Simulation summary

compound  symmetry  system  method  remark  result  observed
Al2SSe2  I41md  -  rSCAN  -  direction-averaged hole mass m_h (harmonic mean) 0.554 m_0  -
STe₂Zn₃  Imm2, No. 44  -  DFT (LDA)  -  direction-averaged hole mass m_h (harmonic mean) 0.199 m_0  -
ordered GaP₀.₆As₀.₄  C2, No. 5  -3% biaxial strain in (010), no Poisson relaxation  DFT-PBEsol  -  direction-averaged hole mass m_h (harmonic mean) 0.189 m_0; strain energy 23.65 meV per atom; average of the two in-plane principal stresses (tension taken as positive) -6.204 GPa  -
PbAl₂ZrO₆ (lead aluminum zirconium oxide)  R32, No. 155  -  DFT-PBEsol  -  direction-averaged hole mass m_h (harmonic mean) 1.238 m_0  -
Rb2PbBr2I2  I4/mmm  -  AM05  -  direction-averaged hole mass m_h (harmonic mean) 0.333 m_0  -
BrI  Cmcm, No. 63  (001) in-plane biaxial strain of -3%  rev-vdW-DF2  doubtful: it relaxed to a cell whose proportions differ from the given one's by over 8%  direction-averaged hole mass m_h (harmonic mean) 1.896 m_0; strain energy 3.802 meV per atom; average of the two in-plane principal stresses (tension taken as positive) -0.518 GPa  -
Na2GaH5  P4/mmm  on the lattice of Na2AlH5  SCAN  -  direction-averaged hole mass m_h (harmonic mean) 0.727 m_0  -
BaSrGa₂H₁₀ (barium strontium gallium hydride)  Imm2, No. 44  -  DFT-PBEsol  -  direction-averaged hole mass m_h (harmonic mean) 0.533 m_0  -
C₁₁H₁₅CuCl₂N₂O₂  P1, No. 1  -  rVV10  doubtful: the cell isn't fully relaxed  direction-averaged hole mass m_h (harmonic mean) 3.323 m_0  -
KBrI6  R-3m  -  DFT-PBEsol  -  direction-averaged hole mass m_h (harmonic mean) 1.610 m_0; Voigt–Reuss–Hill shear modulus 4.27 GPa; aggregate Young's modulus Y (VRH) 11.17 GPa; second-order elastic constant C11 14.02 GPa; second-order elastic constant C12 4.97 GPa  -
C₇H₅NO₅  P1̄, No. 2  -  r2SCAN+rVV10  -  direction-averaged hole mass m_h (harmonic mean) 2.925 m_0  -
silicon tetrachloride  I4̄3m, No. 217  at p = 1.5 GPa  rVV10  -  direction-averaged hole mass m_h (harmonic mean) 1.517 m_0  -
palmierite-type strontium orthovanadate  -  -  DFT-PBEsol  doubtful  direction-averaged hole mass m_h (harmonic mean) 2.015 m_0  -
BaCaBiBr (barium calcium bismuth bromide)  R3̄m, No. 166  -  DFT-r2SCAN  -  direction-averaged hole mass m_h (harmonic mean) 1.518 m_0  -
CaMgP₄Si₂  I4̄, No. 82  -  EV93  -  direction-averaged hole mass m_h (harmonic mean) 0.543 m_0  -
SnTiO₃ (tin titanium oxide)  Amm2, No. 38  at the lattice parameters of GeTiO₃  DFT (LDA)  -  direction-averaged hole mass m_h (harmonic mean) 0.429 m_0  -
YInF₆ (yttrium indium fluoride)  R3̄, No. 148  -  DFT-PBEsol  doubtful  direction-averaged hole mass m_h (harmonic mean) 4.299 m_0  -
B₂O₆PtSr  R3̄, No. 148  -  DFT-r2SCAN  -  direction-averaged hole mass m_h (harmonic mean) 2.219 m_0  -
As₄O₇S  P1̄, No. 2  at p = 1.5 GPa  r2SCAN+D3(BJ)  doubtful  direction-averaged hole mass m_h (harmonic mean) 1.298 m_0  -
cadmium silicon phosphide chalcopyrite  -  (001) in-plane biaxial strain of -1.5%  OFR2  -  direction-averaged hole mass m_h (harmonic mean) 0.303 m_0; strain energy 3.305 meV per atom; average of the two in-plane principal stresses (tension taken as positive) -1.613 GPa  unstrained CdSiP2 (chalcopyrite, I-42d): hole mass 0.7 m_e
Mg₃CdZn₂Se₆ (magnesium cadmium zinc selenide)  Cm, No. 8  at the lattice parameters of Mg₃CdZn₂S₆  DFT-r2SCAN  -  direction-averaged hole mass m_h (harmonic mean) 0.562 m_0  -
MgO₅Si₂  Cmcm, No. 63  -  DFT (LDA)  -  direction-averaged hole mass m_h (harmonic mean) 2.646 m_0  -
Bi₂O₆Te  Aea2, No. 41  (001) in-plane biaxial strain of -1.5%  DFT-r2SCAN  -  direction-averaged hole mass m_h (harmonic mean) 2.658 m_0; strain energy 4.888 meV per atom; average of the two in-plane principal stresses (tension taken as positive) -3.654 GPa  -
Mg8SSe7  P3m1  -1.5% biaxial strain in the (0001) plane  DFT-PBEsol  -  direction-averaged hole mass m_h (harmonic mean) 0.728 m_0; strain energy 2.820 meV per atom; average of the two in-plane principal stresses (tension taken as positive) -1.172 GPa  -
CS2  P42/mnm  -  HSE06+D3  doubtful  direction-averaged hole mass m_h (harmonic mean) 1.123 m_0  -
SnCl3Br  Pmn21  at 2 GPa  PBEsol+D3(BJ)  -  direction-averaged hole mass m_h (harmonic mean) 1.625 m_0  -
NaLiMgZrSe4  P2/m  -1.5% uniaxial strain along [100], other dimensions held  DFT-r2SCAN  -  direction-averaged hole mass m_h (harmonic mean) 0.470 m_0; strain energy 1.491 meV per atom; uniaxial stress (tension positive) -1.495 GPa  -
La₂ScInO₆ (lanthanum scandium indium oxide)  P2₁/c, No. 14  at p = 6 GPa  DFT-r2SCAN  doubtful  direction-averaged hole mass m_h (harmonic mean) 1.280 m_0  -
Ca₃MgMo₄O₁₆ (calcium magnesium molybdenum oxide)  C2, No. 5  -  DFT-PBEsol  -  direction-averaged hole mass m_h (harmonic mean) 3.015 m_0  -
anti-La2O3-type magnesium nitride  -  -  TM  -  direction-averaged hole mass m_h (harmonic mean) 0.399 m_0  -
C₆H₂₈N₆S₆Pb₂  P1̄, No. 2  -  DFT-PBEsol  doubtful  direction-averaged hole mass m_h (harmonic mean) 2.286 m_0  -
lithium niobite (LiNbO₂)  -  uniaxial strain ∥ [11̄00]: +1.5%  DFT-r2SCAN  -  direction-averaged hole mass m_h (harmonic mean) 0.643 m_0; strain energy 2.522 meV per atom; uniaxial stress (tension positive) 5.967 GPa  -